compound	symmetry	theory	average volume per atom [Å³ per atom]
Y-Ag-Bi compound Y3Ag3Bi4	I-43d	r2SCAN+rVV10	25.6
BaZr4Te8 (barium zirconium telluride)	R-3m	r2SCAN+rVV10	35.9